First-principles data

Task: estimate the optB88-vdW//r2SCAN+rVV10 result for the reaction [C5H7O2]* + Ru(tmm)(CO)3 → [C5H7O2]Ru(tmm)(CO)2* + CO (Ru(tmm)(CO)3 = tricarbonyl(trimethylenemethane)ruthenium) at a full inhibitor layer of acetylacetone (enol) (bound by Hacac + OH* → C5H7O2* + H2O; 3.1 per nm²) on amorphous Ta2O5 with 4.7 OH per nm² (1.27 nm² cell) (remark: not checked against measurements; one patch of a glass that a learned potential made; the slab has a lower form).
Answer: reaction energy to the adsorbed products, relative to the separated reactants 0.92 eV and energy of the separated products relative to the separated reactants 0.93 eV

Q: What does LAK on r2SCAN geometries give for an In atom (bonded to 6 O; 2.99 Å from the defect) at interstitial H (charge -1; as a hydroxyl; nearest metals Ga at 2.3 Å, In at 2.6 Å, Ga at 2.7 Å, In at 3.0 Å and Ga at 3.5 Å) in amorphous In-Ga oxide (In:Ga = 2:1) (remark: such values missed their lab check, which had only other elements; a learned potential made the glass; it may ionize in a larger cell; metals trap two of the electrons, and in HSE06 such forms are almost never as stable as charge +1; includes a lasting rearrangement of the glass)?
A: The ¹¹⁵In C_Q is 224 MHz.

Task: estimate the rev-vdW-DF2 result for Al(CH3)Br(a) → Al(CH3)(a) + Br(a) on the Mo(110) facet (remark: this method missed its lab check; a bond is so stretched that an adsorbate may be little more than its pieces).
Answer: E_TS − E_IS, with the adsorbed reactant as initial state 0.00 eV

Task: estimate the LAK on r2SCAN geometries result for an In atom (bonded to 6 O at 2.14 to 2.36 Å) in non-crystalline In–Ga–Zn oxide with [In]:[Ga]:[Zn] = 10:1:1 (pristine structure from quench run 2) (remark: such values missed their lab check, which had only other elements; a learned potential made the glass).
Answer: ¹¹⁵In C_Q 179 MHz

Task: estimate the vdW-DF2 result for SiH4 on unpassivated, bare Ti(0001) (coverage 0.84 per nm², reacted: split into SiH (on Ti) and 3 × H (on Ti), 3 Si-H bonds opened) (remark: the same calculation in r2SCAN+rVV10 missed its lab check).
Answer: reactive adsorption energy relative to the gas-phase molecule (negative = exothermic) -3.60 eV

Task: estimate the HSE06-D3(BJ)//r2SCAN+rVV10 result for the reaction MoO2Cl2 → MoO2Cl2* (in which the surface's O-Si bond parts) at a full inhibitor layer of aniline (bound by aniline → C6H6N* + H*; 1.4 per nm²), less one molecule per cell, on dried amorphous SiO2, with strained, exposed Si and 1.4 free OH per nm² (1.45 nm² cell) (remark: not checked against measurements; an unconfirmed saddle; one patch of a glass that a learned potential made; the slab has a lower form).
Answer: transition-state energy relative to the separated reactants -0.62 eV

Task: estimate the DFT (r2SCAN) result for a vacant O site near the interface of the HfO2/SiO2 stack on the (001) face of Si (2.1 Å into the amorphous SiO2 from interface 2, the first interface of SiO2 with HfO2, at a site bonded to 2 Si, Fermi level at the VBM of Si, against O2 molecules) (remark: one site in one model; not checked against measurements).
Answer: E_form(q = 0) 5.29 eV

Task: estimate the DFT (r2SCAN) result for a Ga atom (with a share of the trapped electrons; neighbours O at 1.81, 1.84, 1.84 and 1.93 Å; nearest metal In at 3.00 Å; 2.29 Å from the defect) at an O vacancy (charge 0; the missing O was bonded to 1 In, 1 Ga and 2 Zn; nearest metals In at 1.6 Å, Zn at 1.8 Å, Ga at 2.3 Å, Zn at 2.8 Å and Ga at 3.4 Å) in amorphous InGaZnO4 (cooled at 270 K/ps) (remark: not checked against measurements; a learned potential made the glass; with the core hole its sign may differ).
Answer: initial-state Ga 1s core-level shift (CLS) from the mean Ga binding energy in the defect-free film 0.08 eV and initial-state Ga 1s core-level shift (CLS) from the same atom's binding energy in the pristine structure 0.32 eV

Task: estimate the a mean-field microkinetic model on optB88-vdW//rev-vdW-DF2 (worse than guessing on published processes) result for thermal ALD of TiSi2 on Si-terminated C54-TiSi2(111) from TiBr4, then Si3H8 (doses: 10 Pa for 2 s then 100 Pa for 10 s, with 5 s purges) (remark: this model missed its lab check; saturation is unsure, as dense layers rebuild the surface; no growth of TiSi2; that may be false, as this functional puts deposition too far uphill).
Answer: net Si growth per cycle at 100 °C 0.00 atoms/nm², net Ti growth per cycle at 100 °C 0.00 atoms/nm², net Si growth per cycle at 200 °C 0.015 atoms/nm², net Ti growth per cycle at 200 °C 0.0075 atoms/nm², net Si growth per cycle at 300 °C 0.014 atoms/nm² and net Ti growth per cycle at 300 °C 0.0071 atoms/nm²

Task: estimate the one-shot HSE06 on r2SCAN+rVV10 orbitals and geometries result for a free-standing (-111) film of 5 cation layers cut from monoclinic (P21/c) HfO2 (with 1 × (O added as a peroxide) on each face per 44 Å² cell) (remark: this method missed its lab check; the k-mesh can miss a band edge).
Answer: ionization energy (IE) from the bulk VBM to the mean vacuum level of the two faces 8.20 eV

Task: estimate the RPBE//rev-vdW-DF2 result for Si2Cl6(ads) → SiCl2SiCl3(ads) + Cl(ads) on Si-terminated TaSi2(10-12) (remark: the reactant is unbound in this method, so this means little).
Answer: E_TS − E_IS, with the adsorbed reactant as initial state 0.74 eV

Q: What does rev-vdW-DF2 on r2SCAN+rVV10 geometries give for Ta single atom on defective free-standing 1H-WSe2 monolayer with a seven-atom vacancy (1 W + its 6 Se neighbours) (remark: not checked against measurements; may not be converged; the empty opening is metastable; leaving the opening costs more)?
A: The ΔE‡ for passage through the sheet, relative to the landing site is 0.51 eV.